Formula  Symmetry  Functional  Result
EuMn2Ge2  I4/mmm  DFT (r2SCAN)  ρ_calc 6.99 g/cm³; E_compound − E_competing phases -134 meV per atom; cohesive energy per atom 3.85 eV per atom; density of states at the Fermi level 0.44 per eV per atom
Al3Ti2C4  P63/mmc  DFT (PBE)  ρ_calc 3.81 g/cm³; cohesive energy per atom 6.20 eV per atom; density of states at the Fermi level 0.15 per eV per atom
OsMnO4  C2/m  r2SCAN+U  formation energy per atom -1.56 eV per atom
VLiSe2  P-3m1  DFT (r2SCAN)  net spin moment 0.50 μB per atom
calcite-type aluminium orthoborate  -  DD-RSH-CAM  theoretical electronic band gap 10.39 eV
MoFeMn2O6  R3  DFT (r2SCAN)  formation energy per atom -1.92 eV per atom
cesium scandium double molybdate (CsScMo2O8)  P-3m1  r2SCAN+U  formation energy per atom -2.50 eV per atom
RuLaSi3  I4mm  DFT (r2SCAN)  ρ_calc 5.94 g/cm³; E_compound − E_competing phases 4 meV per atom; cohesive energy per atom 5.58 eV per atom; density of states at the Fermi level 0.37 per eV per atom